DFT results

crystal	case	theory	remark	result
zincblende Al0.75Sc0.25N with 4.17% of the cations replaced by Mg and 4.17% of the anions by O	fully relaxed, single Al34Sc12Mg2N46O2 SQS	HSE06 on r²SCAN+rVV10 geometries	this method missed its lab check	theoretical band gap (counting any defect levels) 3.91 eV
polar orthorhombic (Pca21) ZrO2 with Sr on 3.12% of the cation sites and compensating vacancies on 1.56% of the O sites	(111) film, in-plane biaxial strain 0%, a single quasi-random Zr31SrO63 configuration	PBEsol	not checked against measurements	theoretical band gap (counting any defect levels) 3.51 eV
3L MoSe2 (AbA/CaC/AcA)	stacking notation starts at the bottom, capitals mark anions	HSE06 on r²SCAN+rVV10 geometries	not checked against measurements	theoretical band gap 1.61 eV
wurtzite Al0.75Sc0.25N with Ga on 8.33% of the cation sites	(0001) film at +1% biaxial strain, one quasi-random Al32Sc12Ga4N48 cell, uniform polarization reversal through the layered hexagonal structure	HSE06 on r²SCAN+rVV10 geometries	-	theoretical band gap (at the transition state) 2.92 eV